Calculated properties

AgBiIn4S8 (space group R3m) / r2SCAN shifted to the HSE06 gap / RI at 589 nm (polarization ⊥ c) 2.96 / refractive index n$_{c}$ at 589 nm 3.05
KHgP$_{3}$O$_{9}$ (space group P2$_{1}$2$_{1}$2$_{1}$, #19) / r²SCAN / energy above the ground-state hull 0.0 meV per atom / cohesive energy 4.76 eV per atom / mass per unit volume 4.03 g cm⁻³ / ΔE$_{f}$ with SOC -2.107 eV per atom